Calculated properties

Au5Co (space group P4/mmm, No. 123), under biaxial strain of +1.5% in the (001) plane, other dimensions fixed / DFT (PBEsol) / mean distance to the nearest neighbour 2.777 Å / shortest distance from Au to its first shell of neighbours 2.672 Å / longest distance from Au to its first shell of neighbours 2.938 Å
ordered SnSe0.25S1.25Te0.5 (space group P1, No. 1), at the lattice parameters of Pt4SeS5Te2 / r²SCAN+D3(BJ) / mean distance to the nearest neighbour 2.575 Å / mean distance from the Sn site to its 6 nearest neighbours 2.611 Å
AlIn5As2P4 (space group P1, No. 1), under biaxial strain of +1% in the (010) plane, other dimensions fixed / HSE06 hybrid DFT / mean distance to the nearest neighbour 2.505 Å / shortest distance from As to its first shell of neighbours 2.483 Å / longest distance from As to its first shell of neighbours 2.666 Å
AlScCl6, two-dimensional crystal, ε_biax = +1.5% in plane / r2SCAN meta-GGA / mean distance to the nearest neighbour 2.359 Å / height between the outermost atoms 2.709 Å / shortest distance from Al to its first shell of neighbours 2.339 Å / longest distance from Al to its first shell of neighbours 2.339 Å
Ti5Pt6W (space group Cmmm, No. 65), at the lattice parameters of WRu6Ti5 / r2SCAN meta-GGA / mean distance to the nearest neighbour 2.563 Å / mean distance from the Pt site to its 8 nearest neighbours 2.664 Å
B11 AuTi, under biaxial strain of +3% in the (110) plane, other dimensions fixed / r2SCAN meta-GGA / mean distance to the nearest neighbour 2.735 Å / shortest distance from Ti to its first shell of neighbours 2.735 Å / longest distance from Ti to its first shell of neighbours 3.378 Å
AlAg6Co (space group P4/mmm, No. 123), under biaxial strain of +2.25% in the (001) plane, other dimensions fixed / DFT (PBEsol) / mean distance to the nearest neighbour 2.821 Å / shortest distance from Al to its first shell of neighbours 2.863 Å / longest distance from Al to its first shell of neighbours 2.881 Å
YMnCuAs2 (space group I-4m2), on the lattice of YMnCuP2 / DFT (PBEsol) / mean distance to the nearest neighbour 2.419 Å / mean distance from the As site to its 5 nearest neighbours 2.312 Å
InAl5As4Bi2 (space group P3m1), on the lattice of InAl5As4Sb2 / r2SCAN meta-GGA / mean distance to the nearest neighbour 2.522 Å / mean distance from the Bi site to its 4 nearest neighbours 2.698 Å
ordered Ag2Zn0.5Cd0.5O4 (space group F-43m, No. 216), at the lattice parameters of Cu4ZnCdO8 / r2SCAN meta-GGA / mean distance to the nearest neighbour 1.964 Å / mean distance from the Ag site to its 6 nearest neighbours 2.058 Å
NbMnFeGa (space group P-43m), on the lattice of VMnFeGa / r2SCAN meta-GGA (remark: doubtful: a control may not isolate what it is meant to, or may not be quite as described) / mean distance to the nearest neighbour 2.510 Å / mean distance from the Nb site to its 8 nearest neighbours 2.521 Å
Ni5Pd4PtFe2 (space group Pm, No. 6), under biaxial strain of +2.25% in the (001) plane, other dimensions fixed / DFT (PBEsol) / mean distance to the nearest neighbour 2.551 Å / shortest distance from Pd to its first shell of neighbours 2.586 Å / longest distance from Pd to its first shell of neighbours 2.795 Å
Pb7Ir3 (space group Im-3m, No. 229), at the lattice parameters of Ir3Sn7 / r2SCAN meta-GGA / mean distance to the nearest neighbour 2.773 Å / mean distance from the Pb site to its first shell of neighbours 2.875 Å
Zn5Pb3S6Te2 (space group P3m1, No. 156), at the lattice parameters of Cd3Zn5S6Te2 / r2SCAN meta-GGA / mean distance to the nearest neighbour 2.404 Å / mean distance from the Pb site to its 4 nearest neighbours 2.721 Å
Ga3InTi2Dy (space group Fmm2, No. 42), +3.6% shear deformation between [001] and [010] / DFT (PBEsol) / mean distance to the nearest neighbour 2.714 Å / shortest distance from Ti to its first shell of neighbours 2.703 Å / longest distance from Ti to its first shell of neighbours 2.878 Å
Al2NAs (space group Pmma, No. 51), at the lattice parameters of Al2NP / HSE06+D3 / mean distance to the nearest neighbour 1.950 Å / mean distance from the As site to its 5 nearest neighbours 2.430 Å
Ru2FeAl (space group Fm-3m), +1.6% biaxial strain in the (110) plane, other dimensions held / DFT (PBEsol) (remark: not the ground state) / mean distance to the nearest neighbour 2.567 Å / shortest distance from Al to its first shell of neighbours 2.569 Å / longest distance from Al to its first shell of neighbours 2.593 Å
Pd4Pt3Fe4Mn (space group Pmmm, No. 47), at the lattice parameters of MnFe4Pt3Ni4 / r2SCAN meta-GGA / mean distance to the nearest neighbour 2.583 Å / mean distance from the Pd site to its 12 nearest neighbours 2.626 Å
Pd4Ni4PtFeTi2 (space group P1, No. 1), at the lattice parameters of Mn2FePtNi4Pd4 / DFT (PBEsol) / mean distance to the nearest neighbour 2.550 Å / mean distance from the Ti site to its 12 nearest neighbours 2.634 Å
Ag7Cd (space group Fmmm), on the lattice of Ag7In / r2SCAN meta-GGA / mean distance to the nearest neighbour 2.913 Å / mean distance from the Cd site to its 12 nearest neighbours 2.937 Å
ordered Hf0.5Zr0.25Ti0.25Si (space group Pm, No. 6), -4.5% strain along the [100] axis, no transverse cell relaxation / r2SCAN meta-GGA / mean distance to the nearest neighbour 2.506 Å / shortest distance from Zr to its first shell of neighbours 2.628 Å / longest distance from Zr to its first shell of neighbours 2.832 Å
BiNbO4 (bismuth niobate) (space group Cmcm, No. 63), at the lattice parameters of BiVO4 / r2SCAN meta-GGA / mean distance to the nearest neighbour 1.915 Å / mean distance from the Nb site to its 4 nearest neighbours 1.843 Å
Ta2B (ditantalum boride) (space group I4/mcm, No. 140), +3% strain along the [100] axis, no transverse cell relaxation / r2SCAN meta-GGA / mean distance to the nearest neighbour 2.473 Å / shortest distance from Ta to its first shell of neighbours 2.491 Å / longest distance from Ta to its first shell of neighbours 3.148 Å
Ni3Si (space group Pm-3m), +2% biaxial strain in the (110) plane, other dimensions held / r2SCAN meta-GGA / mean distance to the nearest neighbour 2.450 Å / shortest distance from Si to its first shell of neighbours 2.450 Å / longest distance from Si to its first shell of neighbours 2.499 Å
GaPt5As (space group P4/mmm, No. 123), +1.5% shear deformation between [100] and [001] / r2SCAN meta-GGA / mean distance to the nearest neighbour 2.589 Å / shortest distance from As to its first shell of neighbours 2.514 Å / longest distance from As to its first shell of neighbours 2.558 Å
FeHg (space group P4/mmm, No. 123), at the lattice parameters of PtFe / DFT (PBEsol) / mean distance to the nearest neighbour 2.642 Å / mean distance from the Hg site to its 12 nearest neighbours 2.661 Å
CdAg2Cl4 (space group C2/m, No. 12), at the lattice parameters of K2CdCl4 / DFT (PBEsol) / mean distance to the nearest neighbour 2.593 Å / mean distance from the Ag site to its 7 nearest neighbours 2.784 Å
Ni5Mn3 (space group Cmmm, No. 65), +2% strain along the [010] axis, no transverse cell relaxation / DFT (PBEsol) / mean distance to the nearest neighbour 2.460 Å / shortest distance from Ni to its first shell of neighbours 2.419 Å / longest distance from Ni to its first shell of neighbours 2.630 Å
ZrNaPO5 (space group C2/c, No. 15), under biaxial strain of +3.6% in the (001) plane, other dimensions fixed / r2SCAN meta-GGA / mean distance to the nearest neighbour 1.754 Å / shortest distance from P to its first shell of neighbours 1.548 Å / longest distance from P to its first shell of neighbours 1.553 Å
Mn3Ti5 (space group P4/mmm, No. 123), at the lattice parameters of Zr5Mn3 / DFT (PBEsol) (remark: doubtful) / mean distance to the nearest neighbour 2.643 Å / mean distance from the Ti site to its first shell of neighbours 2.922 Å
LiYBaTe3 (space group P21/m, No. 11), at the lattice parameters of BaYLiSe3 / HSE06 hybrid DFT / mean distance to the nearest neighbour 2.829 Å / mean distance from the Te site to its first shell of neighbours 2.793 Å
Ca3Sr2Ba (space group P4/mmm, No. 123), under biaxial strain of +2% in the (100) plane, other dimensions fixed / r2SCAN meta-GGA / mean distance to the nearest neighbour 4.079 Å / shortest distance from Sr to its first shell of neighbours 4.050 Å / longest distance from Sr to its first shell of neighbours 4.852 Å